DFT results

compound & system & functional & remark & result \\
\hline
gaseous NbCl5(C2H4)⁻ & doublet, anion of: pentachloro(ethylene)niobium & ωB97X-D3(BJ) & - & highest chlorine atomic spin population (Hirshfeld) 0.07; ethylene ligand Hirshfeld spin population 0.04 \\
SiO2 glass with six Si atoms per OH group (represented by Si36O75H6) & reaction Si-OH + HBr → Si-Br + H2O of one molecule with one Si-OH bond, at one typical 1.61 Å bond of the attacked SiO4 unit, leaving O attached to 1 H and 1 Si, its other bond at 121° to this one & r2SCAN+rVV10 & barely checked against measurements; the glass is a bond-switching model; probably about 0.2 eV too low, to judge by coupled cluster on molecules; the highest of 2 saddles; a higher saddle may lie on the way & E_TS − E(lowest state of the molecule beside the bond) 1.41 eV \\